[CCSD(T)//ωB97X-D3(BJ)] gas-phase dissociative electron attachment e⁻ + InMeI → InI⁻ + CH3 (remark: not checked against measurements): thermodynamic threshold energy at 0 K = -0.06 eV
[ωB97M-V//ωB97X-D3(BJ)] the gas-phase dissociation PHCl2⁻ → PCl2⁻ + H (remark: not checked against measurements): E_diss at 0 K = 2.69 eV
[optB88-vdW//rev-vdW-DF2] reaction AlH2(acac)* → AlH(acac)* + H* on Ni(111), acac: acetylacetonate (remark: the same calculation in rev-vdW-DF2 missed its lab check; a bond is so stretched that an adsorbate may be little more than its pieces; a pose with a barely broken bond is lower): activation energy from the adsorbed reactant = 0.00 eV
[DFT-r2SCAN] amorphous In-Ga-Zn-O (In:Ga:Zn = 2:1:1), Ga atom (bonded to 4 O at 1.83 to 1.88 Å), sample 2, generated by quenching, no defect introduced (remark: such values missed their lab check; a learned potential made the glass): C_Q(⁷¹Ga) = 11.0 MHz, EFG asymmetry parameter η = 0.69
[LAK on r²SCAN geometries] amorphous In-Ga-Zn-O (In:Ga:Zn = 5:1:3), Zn atom (bonded to 4 O; 3.58 Å from the defect) at an O vacancy (charge +2; the missing O was bonded to 1 In, 1 Ga and 2 Zn; nearest metals Zn at 2.0 Å, Zn at 2.3 Å, In at 2.6 Å, Ga at 2.9 Å and Ga at 3.2 Å) (remark: such values missed their lab check; a learned potential made the glass; includes a lasting rearrangement of the glass): nuclear quadrupole coupling constant C_Q of ⁶⁷Zn = 16.9 MHz
[DFT-r2SCAN] ZrSiO4 (I41/amd), Hf on Zr's site: net atomic charge of Hf from Bader analysis, defect charge state 0 = 2.81 e
[transition-state theory on HSE06-D3(BJ)//r²SCAN+rVV10] amorphous Si2N2O with surface coverages of 1.7 nm⁻² for NH2, 3.4 nm⁻² for OH and 3.4 nm⁻² for NH, methylsilane adsorbed, lateral cell area: 1.18 nm² (remark: not checked against measurements; one patch of a glass that a learned potential made; the slab has a lower form): Arrhenius activation energy for molecular desorption (250 °C) = 0.36 eV, log10 of the rate constant for non-dissociative desorption in s⁻¹ at 150 °C = 10.7, log10 of the rate constant for non-dissociative desorption in s⁻¹ at 250 °C = 11.6, log10 of the rate constant for non-dissociative desorption in s⁻¹ at 350 °C = 12.1, log10 of the rate constant for non-dissociative desorption in s⁻¹ at 450 °C = 12.5
[DFT-PBEsol] tetragonal (P42/nmc) Hf0.5Zr0.5O2 with Y on 12.5% of the cation sites, Ge on 6.25% of the cation sites and compensating vacancies on 3.12% of the O sites, stress-free, one quasi-random Hf13Zr13Y4Ge2O62 cell (remark: not checked against measurements): direction-averaged optical permittivity = 5.16
[HSE06 ΔSCF on r²SCAN+rVV10 geometries] clean Si(100)-p(2×2) surface with asymmetric dimers, surface Si atom (bonded to 3 Si, and to O of the adsorbate; 0.5 Å below the adsorbate-free surface's top heavy atom) beside intact adsorbed Cr(CO)6, areal coverage of 0.85 per square nanometer (remark: its lab check passed, but had no case like this): silicon 2p3/2 ionisation energy referred to the adsorbate-free surface's vacuum level after calibration against a single measured line = 105.02 eV, ΔBE(Si 2p3/2) vs. the substrate peak = 0.72 eV
[r²SCAN-D4//ωB97X-D3(BJ)] gas-phase ion-pair formation e⁻ + SiMe3(OEt) → SiMe3⁺ + OEt⁻ + e⁻ (remark: not checked against measurements): thermodynamic threshold energy at 0 K = 9.48 eV
[DFT (LDA)] parallel bilayer of CdI2-type PbCl2 on InSe in AbbA BcA stacking, stacking sequence read from the bottom up, capital letters denote anions, lattice-matched by strain (remark: not checked against measurements): VBM relative to the vacuum level above = -5.959 eV, energy of the conduction band bottom with the top-side vacuum level set to zero = -4.588 eV
[DFT-r2SCAN] Ru2Al3 intermetallic (I4/mmm, tetragonal), oxygen displaced off-center from the aluminum lattice site, aluminum site at Wyckoff position 4e: relaxation volume V_rel calculated with a supercell of 245 lattice sites = -1.6 Å³, minimum interatomic distance between the defect atom and Al = 1.85 Å, distance of the O defect atom from the centre of its site = 1.46 Å, Bader charge on the O point-defect atom = -1.62 e
[PBEsol + Kubo-Greenwood] Rh (Fm-3m, cubic), randomly distributed B interstitials, concentration of 2.9 per 100 host sites, no thermal vibrations, isotropic average (remark: not checked against measurements): residual resistivity ρ0 = 4.8 μΩ cm, residual resistivity per unit defect concentration = 1.7 μΩ cm per % of sites
[transition-state theory with Eckart tunneling on r²SCAN-D4//ωB97X-D3(BJ)] protonolysis reaction TiBr4(g) + HCl(g) → TiBr3Cl(g) + HBr(g) (remark: the same calculation in ωB97M-V missed its lab check on rates): log₁₀[k∞(100 °C)/(cm³ molec⁻¹ s⁻¹)] = -18.3, log₁₀[k∞(200 °C)/(cm³ molec⁻¹ s⁻¹)] = -16.9, log₁₀[k∞(300 °C)/(cm³ molec⁻¹ s⁻¹)] = -16.0, log₁₀[k∞(400 °C)/(cm³ molec⁻¹ s⁻¹)] = -15.3
[r²SCAN on r²SCAN+rVV10 geometries] tetragonal PbTiO3:In (In_Ti at a head-to-tail 90° DW, wall plane (101)), charge state -1, defect at fractional coordinates (0.5, 0.5, 0.5) of the nonpolar parent cell, one defect per 89 Å² of domain wall (remark: not checked against measurements; a lower bound): activation energy for motion of an equal area of pristine domain wall = 0.047 eV
[rev-vdW-DF2] IrSi (iridium silicide) (Pnma, orthorhombic), (102) facet, outer planes as cut: Ir/Si/Ir/Si at depths of 0.0/0.6/0.9/1.0 Å, axes: 5.6 × 3.3 × 6.3 Å (remark: not checked against measurements): γ_surf = 2.42 J m-2